Calculated properties

Q: What does r²SCAN give for La2Zn2Sn3 (space group Cmcm)?
A: The n(La 5d) per atom summed over filled states is 2.3, the occupied La 5d band center relative to the Fermi level is -2.36 eV, the n(La 4f) per atom summed over filled states is 0.2, the occupied La 4f band center relative to the Fermi level is -1.46 eV, the n(Zn 3d) per atom summed over filled states is 10 and the occupied Zn 3d band center relative to the Fermi level is -7.90 eV.

Task: estimate the r²SCAN result for Ba2MgSn7 (space group P-4m2).
Answer: n(Ba 5p) per atom summed over filled states 6.0, occupied Ba 5p band center relative to the Fermi level -14.77 eV, n(Sn 5s) per atom summed over filled states 1.6, occupied Sn 5s band center relative to the Fermi level -7.23 eV, n(Sn 5p) per atom summed over filled states 2.9 and occupied Sn 5p band center relative to the Fermi level -3.02 eV

Q: What does r²SCAN+rVV10 give for Cs2AsH (space group Cmcm)?
A: The n(Cs 5p) per atom summed over filled states is 6.0, the mean energy of the filled cesium 5p states measured from the valence band edge is -9.33 eV, the n(As 4s) per atom summed over filled states is 1.7, the mean energy of the filled arsenic 4s states measured from the valence band edge is -9.27 eV, the n(As 4p) per atom summed over filled states is 4.4 and the mean energy of the filled arsenic 4p states measured from the valence band edge is -0.96 eV.

Task: estimate the r²SCAN+rVV10 result for RbKMnS3 (space group P-1).
Answer: n(S 3p) per atom summed over filled states 4.8 and mean energy of the filled sulfur 3p states measured from the valence band edge -2.36 eV

Task: estimate the r²SCAN result for ScZr4TiSi4 (space group P4/m).
Answer: n(Sc 3d) per atom summed over filled states 1.8, occupied Sc 3d band center relative to the Fermi level -1.38 eV, n(Zr 4d) per atom summed over filled states 3.2, occupied Zr 4d band center relative to the Fermi level -1.98 eV, n(Ti 3d) per atom summed over filled states 2.8 and occupied Ti 3d band center relative to the Fermi level -1.19 eV

Task: estimate the r²SCAN result for YNi4ZnGa2 (space group R-3m).
Answer: n(Y 4d) per atom summed over filled states 2.1, occupied Y 4d band center relative to the Fermi level -2.02 eV, n(Ni 3d) per atom summed over filled states 8.9, occupied Ni 3d band center relative to the Fermi level -1.84 eV, n(Zn 3d) per atom summed over filled states 9.9 and occupied Zn 3d band center relative to the Fermi level -7.53 eV

Q: What does r²SCAN+U give for CdFe2PaO6 (space group P1)?
A: The n(Cd 4d) per atom summed over filled states is 9.9, the mean energy of the filled cadmium 4d states measured from the valence band edge is -7.90 eV, the n(Fe 3d) per atom summed over filled states is 5.9, the mean energy of the filled iron 3d states measured from the valence band edge is -5.00 eV, the n(Pa 6d) per atom summed over filled states is 1.6 and the mean energy of the filled protactinium 6d states measured from the valence band edge is -4.94 eV.

Task: estimate the r²SCAN+rVV10 result for C7H20ClO2PSi2 (space group P-1).
Answer: n(H 1s) per atom summed over filled states 0.8, mean energy of the filled hydrogen 1s states measured from the valence band edge -4.92 eV, n(Si 3p) per atom summed over filled states 1.9, mean energy of the filled silicon 3p states measured from the valence band edge -3.13 eV, n(C 2p) per atom summed over filled states 3.7 and mean energy of the filled carbon 2p states measured from the valence band edge -2.51 eV

Task: estimate the r²SCAN result for Hf2GaC (space group R3m).
Answer: n(Hf 5d) per atom summed over filled states 2.9, occupied Hf 5d band center relative to the Fermi level -2.77 eV, n(Ga 4s) per atom summed over filled states 1.2, occupied Ga 4s band center relative to the Fermi level -5.85 eV, n(Ga 4p) per atom summed over filled states 2.2 and occupied Ga 4p band center relative to the Fermi level -2.20 eV

Q: What does r²SCAN give for Cu2P7 (space group C2/m)?
A: The n(Cu 3d) per atom summed over filled states is 9.7, the mean energy of the filled copper 3d states measured from the valence band edge is -2.99 eV, the n(P 3p) per atom summed over filled states is 3.5 and the mean energy of the filled phosphorus 3p states measured from the valence band edge is -4.79 eV.

Q: What does r²SCAN+U give for Co4B6O13 (space group I-43m)?
A: The n(Co 3d) per atom summed over filled states is 7.2, the mean energy of the filled cobalt 3d states measured from the valence band edge is -2.38 eV, the n(B 2p) per atom summed over filled states is 1.1, the mean energy of the filled boron 2p states measured from the valence band edge is -6.43 eV, the n(O 2p) per atom summed over filled states is 5.0 and the mean energy of the filled oxygen 2p states measured from the valence band edge is -3.96 eV.

Task: estimate the r²SCAN result for Sc2FeNiGa4 (space group Amm2).
Answer: n(Ga 4s) per atom summed over filled states 1.1, occupied Ga 4s band center relative to the Fermi level -6.84 eV, n(Ga 4p) per atom summed over filled states 2.5 and occupied Ga 4p band center relative to the Fermi level -3.19 eV

Q: What does r²SCAN+U give for RaLaCuO2(BO3) (space group P4bm)?
A: The n(B 2p) per atom summed over filled states is 1.0, the mean energy of the filled boron 2p states measured from the valence band edge is -4.36 eV, the n(O 2p) per atom summed over filled states is 5.0 and the mean energy of the filled oxygen 2p states measured from the valence band edge is -2.43 eV.

Task: estimate the r²SCAN result for Ba2Au3InSn4 (space group P-4m2).
Answer: n(In 5p) per atom summed over filled states 2.2, occupied In 5p band center relative to the Fermi level -3.80 eV, n(Sn 5s) per atom summed over filled states 1.6, occupied Sn 5s band center relative to the Fermi level -7.30 eV, n(Sn 5p) per atom summed over filled states 3.1 and occupied Sn 5p band center relative to the Fermi level -2.84 eV

Q: What does r²SCAN+rVV10 give for Y6Si2Te3S (space group C2/m)?
A: The n(Te 5p) per atom summed over filled states is 4.6, the occupied Te 5p band center relative to the Fermi level is -3.94 eV, the n(S 3p) per atom summed over filled states is 4.7 and the occupied S 3p band center relative to the Fermi level is -5.18 eV.

Q: What does r²SCAN+U give for RaCrF6 (space group C2/m)?
A: The n(Cr 3d) per atom summed over filled states is 3.6, the mean energy of the filled chromium 3d states measured from the valence band edge is -3.32 eV, the n(F 2p) per atom summed over filled states is 5.6 and the mean energy of the filled fluorine 2p states measured from the valence band edge is -2.99 eV.